Calculated properties

- CuAl2-type FeSn₂, point defect Ir_Fe, 1 in 8: optB88-vdW (remark: not the ground state) DOS within ~0.4 eV of EF 0.655 states/eV per atom, spin polarisation in the vicinity of the Fermi level -27.42 %, net spin magnetisation per cell 11.42 μB, largest local spin magnetic moment μ_spin 1.882 μB
- CaPdCuGa [R3m], neutral Pd-on-Ca antisite, 32-atom cell: DFT (PBEsol) DOS within ~0.4 eV of EF 0.423 states/eV per atom
- 211 MAX phase Nb₂AlC: DFT (PBEsol) DOS within ~0.4 eV of EF 0.372 states/eV per atom
- La₃In₅ [Cmcm]: DFT (PBEsol) DOS within ~0.4 eV of EF 0.777 states/eV per atom, Hill shear modulus 18.38 GPa, Hill Young's modulus EH 49.74 GPa, Poisson's ratio from the Hill-averaged bulk and shear moduli 0.353
- Hf3Ni2Si4 [C2/m]: DFT-LDA DOS within ~0.4 eV of EF 0.372 states/eV per atom
- Sc4BiSe3 [I4/mmm]: r2SCAN meta-GGA DOS within ~0.4 eV of EF 0.577 states/eV per atom
- Pd3Ag2Al [C2/m], neutral Pd vacancy (13-fold site), 36-atom cell: DFT (PBEsol) DOS within ~0.4 eV of EF 0.276 states/eV per atom
- Hf₃TaS₂Te₆ [P2/m]: HISS+SOC DOS within ~0.4 eV of EF 0.283 states/eV per atom
- mitrofanovite Pt₃Te₄, point defect Ir_Pt (next to 3 Pt and 3 Te), 1 in 12: r2SCAN meta-GGA DOS within ~0.4 eV of EF 0.334 states/eV per atom
- IrCu2Al4 [Cmmm], neutral Cu vacancy, 28-atom cell: HSE06 hybrid DFT DOS within ~0.4 eV of EF 0.205 states/eV per atom
- V6RhCu [Pm-3], neutral C interstitial, 32-atom cell: HSE06 hybrid DFT DOS within ~0.4 eV of EF 0.701 states/eV per atom
- TaNbPt₁₄ [P4/mmm], point defect V_Pt⁰ (site 1 of 5), 32-atom cell: DFT (PBEsol) DOS within ~0.4 eV of EF 0.890 states/eV per atom
- Zr₃GeN₂ [P6₃/mmc]: HSE12s DOS within ~0.4 eV of EF 0.288 states/eV per atom
- 1T-TaS₂, point defect La_Ta, 1 in 9: DFT-LDA DOS within ~0.4 eV of EF 0.436 states/eV per atom
- Mo₂GaC MAX phase [P6₃/mmc], point defect Co_Mo, 1 in 16: r2SCAN-L DOS within ~0.4 eV of EF 0.595 states/eV per atom
- YScRhNi [F4̄3m], point defect Nb_Sc, 1 in 8: HSE06 hybrid DFT DOS within ~0.4 eV of EF 0.518 states/eV per atom
- CaPdZn₂Ge [C2], point defect Al_Zn (5-fold site), 1 in 10: BLYP DOS within ~0.4 eV of EF 0.464 states/eV per atom
- Sr₂Rh₄CuSb₃ [P4̄m2], point defect V_Sr⁰, 30-atom cell: vdW-DF3-opt1 DOS within ~0.4 eV of EF 0.665 states/eV per atom
- PtAuCuIn [I4̄m2], point defect Mn_Pt, 1 in 8: HSE06 hybrid DFT DOS within ~0.4 eV of EF 0.268 states/eV per atom, spin polarisation in the vicinity of the Fermi level -5.14 %, net spin magnetisation per cell 4.104 μB, largest local spin magnetic moment μ_spin 4.401 μB
- Na3LiPo4Se4S4 [C222]: AM05 DOS within ~0.4 eV of EF 0.230 states/eV per atom
- Bi2Te3-type In2Te3 [R-3m]: r2SCAN+rVV10+SOC DOS within ~0.4 eV of EF 0.285 states/eV per atom
- Ti₂Mo₂AlC₃ [P3m1], point defect N_C (site 6 of 6), 5.56% N: HSE06 hybrid DFT DOS within ~0.4 eV of EF 0.322 states/eV per atom
- Sc3TaNb2C6 [C2/m]: DFT (PBEsol) DOS within ~0.4 eV of EF 0.170 states/eV per atom
- W₂SnTe₄Se₂ [P1]: r2SCAN+rVV10 DOS within ~0.4 eV of EF 0.399 states/eV per atom